Computed values

According to r2SCAN, Cu3 La4 Mo1 O12(001) (P21/m, #11) (O termination above La2MoO5) has a surface energy of 0.8 J m⁻². At the HSE06 level, the (001) surface of BaUTiO6 (P21/c) (ending in O over O and U, from the bulk band edges) shows an IP of 6.8 eV. According to r²SCAN+rVV10 with HSE06 band edges, a Li(Cd) center in ordered CdTe0.25Se0.75 (R3m, #160) (lattice site 3a (0 0 0.75), growth environment most favourable for its incorporation) has a defect formation energy ΔHD,q (q = 0, EF = EV) of 0.67 eV and a defect formation energy ΔHD,q (q = -1, EF = EV) of 0.75 eV. According to r²SCAN with HSE06 band edges, a Mg(Y) center in O12 Te1 Y6 (R-3, #148) has a (1-/0) defect level above the top of the valence band of 1.41 eV and a (1-/0) defect level below the bottom of the conduction band of 3.34 eV. According to r2SCAN, the (100) surface of KMgPO4·H2O (Pmn21) (ending in O over H) has a surface energy of 0.7 J m⁻². At the r2SCAN level, Sr2AlSbO6 (Fm-3m) shows a formation energy from the elements of -2.8 eV/atom. According to HSE06, Co1 Cs2 O3(001) (Cmce, #64) (a half layer of O termination above Co, from the bulk band edges) has an IP of 5.3 eV. According to r2SCAN, a dilute F(P) center in florenskyite (TiFeP) (remark: with a chemical potential of -2.33 eV for the replaced atom) has an enthalpy of solution from the pure element of -1.16 eV.